Calculated properties

PdAgZnGa [F-43m] was studied in r2SCAN, where its electronic density of states at the Fermi level N(E_F) equals 0.28 per eV per atom. Li₂ZrBr₆ [P-31m] was studied in HSE06, where its calculated E_g^dir equals 3.87 eV, its calculated E_gap with SO coupling equals 3.63 eV and its calculated smallest direct gap including spin–orbit coupling (SOC) equals 3.70 eV. Within r2SCAN, La₂Ni₄AlSn₃ [P-4m2] is found to have an Al 3p orbital occupancy per atom of 2.2, an occupied Al 3p band center relative to the Fermi level of -2.86 eV, a Sn 5s orbital occupancy per atom of 1.4, an occupied Sn 5s band center relative to the Fermi level of -7.75 eV, a Sn 5p orbital occupancy per atom of 3.0 and an occupied Sn 5p band center relative to the Fermi level of -2.82 eV. PbHgNpCl₆ [P-31c] was studied in r2SCAN+rVV10, where its energy above the convex hull equals 178 meV/atom, its atomization energy per atom equals 3.45 eV/atom, its density equals 4.51 g/cc and its E_form (SOC) equals -1.551 eV/atom. Mg₃Ni₂ [R-3] was studied in r2SCAN, where its abs. cross section per particle volume (small sphere in water, 400–700 nm) equals 15 μm²/μm³ and its abs. cross section per particle volume (small sphere in water, 700–1350 nm) equals 5.2 μm²/μm³. Within r2SCAN+rVV10, Ge₂AsTe₃ [Immm] is found to have a stiffness matrix element C44 of 9.5 GPa, a stiffness matrix element C55 of 39.8 GPa and a stiffness matrix element C66 of 14.2 GPa. Pd₄BiAs₂ [P4₂/mnm] was studied in r2SCAN, where its ħω_p equals 3.18 eV, its √⟨v_F²⟩ equals 4.57 ×10⁵ m/s, its ρ·λ equals 23.5 ×10⁻¹⁶ Ω m², its plasma frequency along the direction where it is lowest equals 3.07 eV, its ħω_p (max) equals 3.37 eV and its ρλ along the most favorable axis equals 20.9 ×10⁻¹⁶ Ω m². CaBi₂O₅ [Pbca] was studied in HSE06, where its calculated band-gap energy equals 1.68 eV. Ta₅Nb₆W [Immm] was studied in r2SCAN, where its formation energy per atom equals 0.00 eV/atom. Within r2SCAN, Na₃Np₃GeS₈ [R-3m] is found to have an effective density of states for holes at room temperature of 1.1e+20 cm⁻³, a valence-band separation E_v1 − E_v2 within the VBM spin channel of 0.23 eV and a splitting between the highest spin-up and highest spin-down valence states of 0.40 eV. When Bi2Te3 (R-3m) is measured, the density is 7.7 g/cm³ (300 K). Bi2Te3 [C2/m] was studied in r2SCAN+rVV10 (remark: elastically unstable), where its density equals 7.68 g/cc. Within r2SCAN, Cs₃K₂HgF₉ [P-3m1] is found to have a magnetic moment of 0.13 μB per atom. Within r2SCAN+rVV10, Sn₃As₂S₆ [P-3] is found to have a Sn 5s orbital occupancy per atom of 1.9, a mean energy of the filled tin 5s states measured from the valence band edge of -6.45 eV, a Sn 5p orbital occupancy per atom of 1.6, an As 4s orbital occupancy per atom of 1.7, a mean energy of the filled arsenic 4s states measured from the valence band edge of -12.17 eV and an As 4p orbital occupancy per atom of 2.8. Within r2SCAN, La₂SiO₄(CN₂) [P2₁/c] is found to have an electron mass 21° off the a-axis of 22 m0, an effective mass of electrons along the crystallographic b axis of 23 m0 and a m_e* (21° from c*) of 30 m0. V₄C₃ [R-3m] was studied in r2SCAN, where its ħω_p equals 3.20 eV, its √⟨v_F²⟩ equals 3.07 ×10⁵ m/s, its ρ·λ equals 15.6 ×10⁻¹⁶ Ω m², its plasma frequency along the direction where it is lowest equals 2.33 eV, its ħω_p (max) equals 3.56 eV and its ρλ along the most favorable axis equals 13.1 ×10⁻¹⁶ Ω m². Within r2SCAN+U+rVV10, K₂PbVCl₈ [P2/m] is found to have an electron effective mass m* of 4.70 m0.